Calculated properties

DFT (LDA) gives an ultrathin sheet of V$_2$MoTe$_6$ (C2/m) (2 layers thick) (remark: doubtful) an electronic density of states near the Fermi level (within about 0.2 eV) of 0.418 states/eV per atom. DFT-PBEsol predicts that Sr$_2$IrNiO$_6$ (I4/m) has an electronic density of states near the Fermi level (within about 0.2 eV) of 0.406 states/eV per atom, a spin polarization P close to the Fermi level of 21.04 % and a maximum local spin moment of 1.671 μ_B. DFT (r2SCAN) gives a (010) slab of Au$_4$ZnGe (Fddd) (slab thickness = 8.9 Å) an electronic density of states near the Fermi level (within about 0.2 eV) of 0.366 states/eV per atom. hybrid DFT (HSE06) gives a (001) slab of Zr$_3$NbN$_3$ (Cmcm) (slab thickness = 9.2 Å) an electronic density of states near the Fermi level (within about 0.2 eV) of 0.419 states/eV per atom. DFT-PBEsol gives the (100) surface of Re3Ru (Imm2) (5.5 Å film) an electronic density of states near the Fermi level (within about 0.2 eV) of 0.963 states/eV per atom. DFT-PBEsol gives a (10$\bar{1}$0) slab of Au$_5$CuSn$_6$ (P$\bar{3}$1m) (slab thickness = 12.9 Å) an electronic density of states near the Fermi level (within about 0.2 eV) of 0.426 states/eV per atom. DFT-PBEsol gives a (100) slab of CoCu$_8$ (I4/mmm) (slab thickness = 11.3 Å) an electronic density of states near the Fermi level (within about 0.2 eV) of 0.765 states/eV per atom, a spin polarization P close to the Fermi level of -53.94 % and a maximum local spin moment of 1.274 μ_B. hybrid DFT (HSE06) gives a (10$\bar{1}$0) slab of Y$_3$PTe$_2$ (around 11 Å in thickness, indices relative to the ordered structure's axes, outermost Te exchanged for Se) an electronic density of states near the Fermi level (within about 0.2 eV) of 0.437 states/eV per atom. rev-vdW-DF2 predicts that an ultrathin sheet of TaWS$_3$Se (Pm) (3 layers thick) has an electronic density of states near the Fermi level (within about 0.2 eV) of 0.388 states/eV per atom. AM05 predicts that the (100) surface of MgVGe (P4/nmm) (7.6 Å film) has an electronic density of states near the Fermi level (within about 0.2 eV) of 0.589 states/eV per atom. DFT (r2SCAN) predicts that SrFe$_2$P$_2$ (I4/mmm) has an electronic density of states near the Fermi level (within about 0.2 eV) of 0.458 states/eV per atom. DFT (LDA) predicts that NiB$_4$ (R$\bar{3}$m) has an electronic density of states near the Fermi level (within about 0.2 eV) of 0.178 states/eV per atom.